Calculated properties

With BEEF-vdW, we obtain for Ir₃Co₄ (Immm) (at 9 GPa) a calculated bandgap of 0.0 eV. Calculations on CrPd3 (I4/mmm) (-1.6% biaxial strain in the (001) plane) with WC yield a net spin moment of 0.7 μ_B/atom. With rev-vdW-DF2, we obtain for WMo2Se6 (P-6m2) (+3% biaxial strain in the (0001) plane) an atomic volume of 22 Å^3/atom. With HSE06+D3(BJ), we obtain for C₂H₁₂F₆N₆Ti (C2/m) (at 4 GPa) an atomic volume of 8 Å^3/atom. Calculations on CuV₂Se₄ (C2/m) with DFT-r2SCAN yield an enthalpy of formation of -0.7 eV atom⁻¹. Calculations on Ti₄MoSi₃ (Cmmm) with PET-OMAD-S (machine-learned potential) yield an atomic volume of 14 Å^3/atom. Calculations on ScPtCuAl (F4̄3m) with PET-OMat-S (machine-learned potential) (remark: without LO-TO splitting) yield a maximum zone-center phonon frequency (no LO-TO splitting) of 272 1/cm. With DFT-HSE06, we obtain for Bi₆O₈S (R3̄) (at 5 GPa) a calculated minimum direct energy gap of 2.861 eV. With DFT-r2SCAN, we obtain for CoAg₆Cu₅ (Immm) a net spin moment of 0.2 μ_B/atom. With DFT-PBEsol, we obtain for Na₂LaYS₄ (I4̄m2) an atomic volume of 23 Å^3/atom. With MACE-MPA-0 (machine-learned potential), we obtain for InAl₃BAs₅ (R3m) (+0.75% shear strain between [11-20] and [1-100]) an E_strain of 0.124 meV/atom and a shear component of the stress tensor of 0.232 GPa. Calculations on SrCd₂YTe₄ (Cmmm) with DFT-HSE06 yield a calculated bandgap of 0.0 eV. Calculations on TiRhCoZn (F4̄3m) with revTPSS yield a density of states N(E) averaged over approximately EF ± 0.2 eV of 0.181 states/eV per atom and a mean magnitude of the group velocity on the Fermi surface of 3.754 10⁵ m/s. With DFT-PBEsol, we obtain for SrN₆ (P2₁/m) an elastic-constant Debye temperature TD of 326.6 K. With DFT-r2SCAN, we obtain for InAl₂GaAs₂P₂ (Cm) a median ħω of optical transitions of 4.682 eV. Calculations on Hf₄FeCuP₂ (Pm) (+3% uniaxial strain along [001], other dimensions held) with DFT-r2SCAN yield a density of states N(E) averaged over approximately EF ± 0.2 eV of 0.569 states/eV per atom, an E_strain of 11.25 meV/atom and an axial stress under uniaxial loading (tensile positive) of 7.310 GPa.